Simulation summary

Hg3BiI3 in P31m, trigonal by G0W0@r²SCAN (with r²SCAN's spin-orbit coupling added) → theoretical least direct gap by G0W0 with spin-orbit coupling 2.07 eV, theoretical excess of the least direct gap over the band gap by G0W0 with spin-orbit coupling 0.69 eV
BaSiB2O6 in P21/c, monoclinic by G0W0@r²SCAN (with r²SCAN's spin-orbit coupling added) → theoretical least direct gap by G0W0 with spin-orbit coupling 8.46 eV, theoretical excess of the least direct gap over the band gap by G0W0 with spin-orbit coupling 0.02 eV
Bi3RbO4F2 in Amm2, orthorhombic by G0W0@r²SCAN (with r²SCAN's spin-orbit coupling added) → theoretical least direct gap by G0W0 with spin-orbit coupling 4.06 eV, theoretical excess of the least direct gap over the band gap by G0W0 with spin-orbit coupling 0.05 eV
SmSI-type hafnium nitride chloride by G0W0@r²SCAN (with r²SCAN's spin-orbit coupling added) → theoretical least direct gap by G0W0 with spin-orbit coupling 3.80 eV, theoretical excess of the least direct gap over the band gap by G0W0 with spin-orbit coupling 0.29 eV
cesium periodate (CsIO4) in I41/amd, tetragonal by G0W0@r²SCAN (with r²SCAN's spin-orbit coupling added) → theoretical least direct gap by G0W0 with spin-orbit coupling 6.75 eV, theoretical excess of the least direct gap over the band gap by G0W0 with spin-orbit coupling 0.03 eV
BaGeTeO6 in P312, trigonal by G0W0@r²SCAN (with r²SCAN's spin-orbit coupling added) → theoretical least direct gap by G0W0 with spin-orbit coupling 6.11 eV, theoretical excess of the least direct gap over the band gap by G0W0 with spin-orbit coupling 0.17 eV
PdK4P2S8 in P-1, triclinic by G0W0@r²SCAN (with r²SCAN's spin-orbit coupling added) → theoretical least direct gap by G0W0 with spin-orbit coupling 3.51 eV, theoretical excess of the least direct gap over the band gap by G0W0 with spin-orbit coupling 0.00 eV
elpasolite cesium sodium yttrium chloride by G0W0@r²SCAN (with r²SCAN's spin-orbit coupling added) → theoretical least direct gap by G0W0 with spin-orbit coupling 8.40 eV, theoretical excess of the least direct gap over the band gap by G0W0 with spin-orbit coupling 0.00 eV
Hf2SrBaO6 in Imm2, orthorhombic by G0W0@r²SCAN (with r²SCAN's spin-orbit coupling added) → theoretical least direct gap by G0W0 with spin-orbit coupling 6.06 eV, theoretical excess of the least direct gap over the band gap by G0W0 with spin-orbit coupling 0.04 eV
Li3CsTe2 in P-3m1, trigonal by G0W0@r²SCAN (with r²SCAN's spin-orbit coupling added) → theoretical least direct gap by G0W0 with spin-orbit coupling 3.80 eV, theoretical excess of the least direct gap over the band gap by G0W0 with spin-orbit coupling 0.00 eV
PdCl2 in C2/c by G0W0@r²SCAN (with r²SCAN's spin-orbit coupling added) → theoretical least direct gap by G0W0 with spin-orbit coupling 2.88 eV, theoretical excess of the least direct gap over the band gap by G0W0 with spin-orbit coupling 0.40 eV
Hf2CdSrO6 in Pmc21, orthorhombic by G0W0@r²SCAN (with r²SCAN's spin-orbit coupling added) → theoretical least direct gap by G0W0 with spin-orbit coupling 4.95 eV, theoretical excess of the least direct gap over the band gap by G0W0 with spin-orbit coupling 0.07 eV
metaboric acid (HBO2) in P212121, orthorhombic by G0W0@r²SCAN → theoretical least direct gap by G0W0 with spin-orbit coupling 10.50 eV, theoretical excess of the least direct gap over the band gap by G0W0 with spin-orbit coupling 0.00 eV
K2NaAlH6 in Fm-3m by G0W0@r²SCAN → theoretical least direct gap by G0W0 with spin-orbit coupling 5.61 eV, theoretical excess of the least direct gap over the band gap by G0W0 with spin-orbit coupling 0.43 eV
MgPb2F6 in Fmm2, orthorhombic by G0W0@r²SCAN (with r²SCAN's spin-orbit coupling added) → theoretical least direct gap by G0W0 with spin-orbit coupling 7.15 eV, theoretical excess of the least direct gap over the band gap by G0W0 with spin-orbit coupling 0.01 eV
Pb4Br5Cl3 in Pm, monoclinic by G0W0@r²SCAN (with r²SCAN's spin-orbit coupling added) → theoretical least direct gap by G0W0 with spin-orbit coupling 4.33 eV, theoretical excess of the least direct gap over the band gap by G0W0 with spin-orbit coupling 0.06 eV
CdBiO2I in P21/m, monoclinic by G0W0@r²SCAN (with r²SCAN's spin-orbit coupling added) → theoretical least direct gap by G0W0 with spin-orbit coupling 3.49 eV, theoretical excess of the least direct gap over the band gap by G0W0 with spin-orbit coupling 0.19 eV
Tl2SnS3 in P21/m by G0W0@r²SCAN (with r²SCAN's spin-orbit coupling added) → theoretical least direct gap by G0W0 with spin-orbit coupling 1.35 eV, theoretical excess of the least direct gap over the band gap by G0W0 with spin-orbit coupling 0.06 eV
ScCsFr2Br6 in Fm-3m, cubic by G0W0@r²SCAN (with r²SCAN's spin-orbit coupling added) → theoretical least direct gap by G0W0 with spin-orbit coupling 6.48 eV, theoretical excess of the least direct gap over the band gap by G0W0 with spin-orbit coupling 0.07 eV
Ba2B5O9Cl in Cc, monoclinic by G0W0@r²SCAN (with r²SCAN's spin-orbit coupling added) → theoretical least direct gap by G0W0 with spin-orbit coupling 7.94 eV, theoretical excess of the least direct gap over the band gap by G0W0 with spin-orbit coupling 0.10 eV
Pb2BaCl6 in P31c, trigonal by G0W0@r²SCAN (with r²SCAN's spin-orbit coupling added) → theoretical least direct gap by G0W0 with spin-orbit coupling 4.73 eV, theoretical excess of the least direct gap over the band gap by G0W0 with spin-orbit coupling 0.03 eV
YCsTe2 in P63/mmc, hexagonal by G0W0@r²SCAN (with r²SCAN's spin-orbit coupling added) → theoretical least direct gap by G0W0 with spin-orbit coupling 3.11 eV, theoretical excess of the least direct gap over the band gap by G0W0 with spin-orbit coupling 0.75 eV
TlCs3F6 in Fm-3m, cubic by G0W0@r²SCAN (with r²SCAN's spin-orbit coupling added) → theoretical least direct gap by G0W0 with spin-orbit coupling 7.74 eV, theoretical excess of the least direct gap over the band gap by G0W0 with spin-orbit coupling 0.62 eV
TaLu2NaO6 in P21, monoclinic by G0W0@r²SCAN (with r²SCAN's spin-orbit coupling added) → theoretical least direct gap by G0W0 with spin-orbit coupling 6.54 eV, theoretical excess of the least direct gap over the band gap by G0W0 with spin-orbit coupling 0.11 eV
NaBS2O8 in P1 by G0W0@r²SCAN (without spin-orbit coupling, for such light atoms) → theoretical least direct gap by G0W0 with spin-orbit coupling 10.42 eV, theoretical excess of the least direct gap over the band gap by G0W0 with spin-orbit coupling 0.21 eV
NaCsTe in P4/nmm, tetragonal by G0W0@r²SCAN (with r²SCAN's spin-orbit coupling added) → theoretical least direct gap by G0W0 with spin-orbit coupling 3.61 eV, theoretical excess of the least direct gap over the band gap by G0W0 with spin-orbit coupling 0.09 eV
cubic cesium calcium bromide by G0W0@r²SCAN (with r²SCAN's spin-orbit coupling added) → theoretical least direct gap by G0W0 with spin-orbit coupling 7.35 eV, theoretical excess of the least direct gap over the band gap by G0W0 with spin-orbit coupling 0.18 eV